Calculated properties

Q: What does r²SCAN+rVV10 give for rhombohedral Al2O3(0001) on a Pd(111) substrate (remark: this method missed its lab check)?
A: The electronic contribution to the film's out-of-plane dielectric constant is 3.09.

Q: What does r²SCAN+rVV10 give for Ca(OH)2(0001) on a WS2 monolayer substrate (remark: this method missed its lab check)?
A: The electronic contribution to the film's out-of-plane dielectric constant is 2.49.

Task: estimate the r²SCAN+rVV10 result for Nb2O5(100) on an Ir(111) substrate (remark: this method missed its lab check).
Answer: electronic contribution to the film's out-of-plane dielectric constant 5.79

Task: estimate the r²SCAN+rVV10 result for LaOF(001) on a WN(10-10) substrate (remark: this method missed its lab check).
Answer: electronic contribution to the film's out-of-plane dielectric constant 3.15

Task: estimate the r²SCAN+rVV10 result for BaF2(111) on a MoSe2 monolayer substrate (remark: this method missed its lab check).
Answer: electronic contribution to the film's out-of-plane dielectric constant 2.30

Task: estimate the r²SCAN+rVV10 result for AlN(11-20) on a Ni(110) substrate (remark: this method missed its lab check).
Answer: electronic contribution to the film's out-of-plane dielectric constant 4.20

Task: estimate the r²SCAN+rVV10 result for monoclinic HfZrO4(10-2) on a WC(11-20) substrate (remark: this method missed its lab check).
Answer: electronic contribution to the film's out-of-plane dielectric constant 4.84

Task: estimate the r²SCAN+rVV10 result for P42/mnm MgF2(100) on P63/mmc Ti(10-10) (remark: this method missed its lab check).
Answer: electronic contribution to the film's out-of-plane dielectric constant 1.96